| Crystal | Symmetry | Case | Functional | Result |
|---|---|---|---|---|
| tungsten molybdenum nitride WMo₃N₄ | #164 | +2% [11̄00] uniaxial strain | DFT-LDA | lattice constant a 2.854 Å; lattice constant c 11.21 Å; density 11.23 g/cm³; mean distance to the nearest neighbour 2.148 Å; shortest distance from N to its first shell of neighbours 2.144 Å; longest distance from N to its first shell of neighbours 2.172 Å |
| zinc tin oxide ZnSnO₂ | #6 | biaxial ε∥ = -0.75%, (001) plane | GGA-PBE | lattice constant a 3.570 Å; lattice constant b 3.413 Å; lattice constant c 5.290 Å; density 5.749 g/cm³; mean distance to the nearest neighbour 2.034 Å; shortest distance from O to its first shell of neighbours 1.982 Å |